| Formula | System | Method | Remark | Result |
|---|---|---|---|---|
| a-Al$_2$O$_3$ (7.2 OH/nm²) | reaction O-H* + Mo(PhEt)2 → O-Mo(PhEt)(PhEt·H)* (Mo(PhEt)2 = bis(ethylbenzene)molybdenum) at a full inhibitor layer of bis(dimethylamino)dimethylsilane (bound by SiMe2(NMe2)2 + H* → SiC4H12N* + C2H7N; 1.8 per nm²), less one molecule per cell,, 10 Pa gas pressure, 1.11 nm² cell | transition-state theory on rev-vdW-DF2//r2SCAN+rVV10 | not checked against measurements; an unconfirmed saddle; crowded by its periodic images; one patch of a glass that a learned potential made; the product can fall back, so it assumes a further step that takes 1 s; the slab has a lower form; with estimated vibrations | log10(r$_{net}$ / s⁻¹) per site at 150 °C, competing reactions neglected -16.6; log10(r$_{net}$ / s⁻¹) per site at 250 °C, competing reactions neglected -16.5; log10(r$_{net}$ / s⁻¹) per site at 350 °C, competing reactions neglected -16.5 |
| TiN (100), bare | reaction SiMe2(tBu)(NMe2) → C8H20NSi* + H* (by C-H scission, with the H going to the surface's N; SiMe2(tBu)(NMe2) = (tert-butyl)(dimethylamino)dimethylsilane), 10 Pa gas pressure, 1.16 nm² cell | transition-state theory on rev-vdW-DF2//r2SCAN+rVV10 | this method missed its lab check on sticking probabilities; the product can fall back, so it assumes a further step that takes 1 s; with estimated vibrations | log10(r$_{net}$ / s⁻¹) per site at 150 °C, competing reactions neglected -16.2; log10(r$_{net}$ / s⁻¹) per site at 250 °C, competing reactions neglected -16.0; log10(r$_{net}$ / s⁻¹) per site at 350 °C, competing reactions neglected -15.8; log10(r$_{net}$ / s⁻¹) per site at 450 °C, competing reactions neglected -15.7 |
| dried amorphous SiO2, with strained, exposed Si and 1.4 free OH per nm² | reaction [C4H9S]* + Hf(NMe2)4 → NMe2* + [C4H9S]Hf(NMe2)3 (Hf(NMe2)4 = tetrakis(dimethylamido)hafnium) at a full inhibitor layer of butanethiol (bound by BuSH → C4H9S* + H*; 0.7 per nm²), 1.45 nm² cell, gas at 10 Pa | transition-state theory on optB88-vdW//r2SCAN+rVV10 | not checked against measurements; an unconfirmed saddle; one patch of a glass that a learned potential made; the separated products may be too high; the slab has a lower form; with estimated vibrations | log10(r$_{net}$ / s⁻¹) per site at 150 °C, competing reactions neglected -6.0; log10(r$_{net}$ / s⁻¹) per site at 250 °C, competing reactions neglected -3.1; log10(r$_{net}$ / s⁻¹) per site at 350 °C, competing reactions neglected -3.7 |
| Ru(0001)-(2×2)-O (0.25 ML, hcp sites) | reaction Ru(dmbd)(CO)3 → Ru(dmbd)(CO)2* + CO* (Ru(dmbd)(CO)3 = tricarbonyl(2,3-dimethylbutadiene)ruthenium), 10 Pa gas pressure, 1.01 nm² cell | transition-state theory on rev-vdW-DF2//r2SCAN+rVV10 | this method missed its lab check on sticking probabilities; the product can fall back, so it assumes a further step that takes 1 s | log10(r$_{net}$ / s⁻¹) per site at 150 °C, competing reactions neglected 2.1; log10(r$_{net}$ / s⁻¹) per site at 250 °C, competing reactions neglected 1.8; log10(r$_{net}$ / s⁻¹) per site at 350 °C, competing reactions neglected 1.6; log10(r$_{net}$ / s⁻¹) per site at 450 °C, competing reactions neglected 1.5 |
| a-TiO$_2$ (4.1 OH/nm²) | reaction O-H* + HfCl4 → O-HfCl3* + HCl at a full inhibitor layer of 3-hexyne (bound by hexyne + H* → C6H11*; 2.7 per nm²), less one molecule per cell,, 10 Pa gas pressure, 1.46 nm² cell | transition-state theory on HSE06-D3(BJ)//r2SCAN+rVV10 | not checked against measurements; an unconfirmed saddle; one patch of a glass that a learned potential made; the separated products may be too high; with estimated vibrations | log10(r$_{net}$ / s⁻¹) per site at 150 °C, competing reactions neglected -2.7; log10(r$_{net}$ / s⁻¹) per site at 250 °C, competing reactions neglected 0.6; log10(r$_{net}$ / s⁻¹) per site at 350 °C, competing reactions neglected 2.8 |
| amorphous Si3N4 with 4.3 NH2 and 4.3 NH per nm² | reaction [C3H6Cl2Si]H* + RuO4 → [C3H6Cl2Si]ORuO2(OH)* at a full inhibitor layer of trichloro(propyl)silane (bound by Si(nPr)Cl3 + H* → SiC3H7Cl2* + HCl; 2.6 per nm²), 1.16 nm² cell, gas at 10 Pa | transition-state theory on rev-vdW-DF2//r2SCAN+rVV10 | not checked against measurements; its edge-sharing tetrahedra may be unusually reactive; one patch of a glass that a learned potential made; the slab has a lower form; with estimated vibrations | log10(r$_{net}$ / s⁻¹) per site at 150 °C, competing reactions neglected -8.2; log10(r$_{net}$ / s⁻¹) per site at 250 °C, competing reactions neglected -6.7; log10(r$_{net}$ / s⁻¹) per site at 350 °C, competing reactions neglected -7.2 |
| a-HfO$_2$ (6.7 OH/nm²) | reaction O-[C4H12NSi]* + Hf(MeCp)2Me2 → O-Hf(MeCp)2Me* + [C4H12NSi]Me (Hf(MeCp)2Me2 = dimethylbis(methylcyclopentadienyl)hafnium) at a full inhibitor layer of bis(dimethylamino)dimethylsilane (bound by SiMe2(NMe2)2 + H* → SiC4H12N* + C2H7N; 1.7 per nm²), 10 Pa gas pressure, 1.19 nm² cell | transition-state theory on HSE06-D3(BJ)//r2SCAN+rVV10 | not checked against measurements; crowded by its periodic images; from a constrained structure, not a true saddle; one patch of a glass that a learned potential made; other bonds change too; the final products' energy is unknown; with estimated vibrations | log10(r$_{net}$ / s⁻¹) per site at 150 °C, competing reactions neglected -39.3; log10(r$_{net}$ / s⁻¹) per site at 250 °C, competing reactions neglected -32.4; log10(r$_{net}$ / s⁻¹) per site at 350 °C, competing reactions neglected -27.7 |
| clean copper (111) surface | reaction Hf(OtBu)4 → Hf(OtBu)3* + OtBu* (Hf(OtBu)4 = tetrakis(tert-butoxo)hafnium), 10 Pa gas pressure, 1.48 nm² cell | transition-state theory on r2SCAN+rVV10 | this method missed its lab check on sticking probabilities; crowded by its periodic images; the product can fall back, so it assumes a further step that takes 1 s | log10(r$_{net}$ / s⁻¹) per site at 150 °C, competing reactions neglected 4.1; log10(r$_{net}$ / s⁻¹) per site at 250 °C, competing reactions neglected 3.0; log10(r$_{net}$ / s⁻¹) per site at 350 °C, competing reactions neglected 0.1; log10(r$_{net}$ / s⁻¹) per site at 450 °C, competing reactions neglected -2.1 |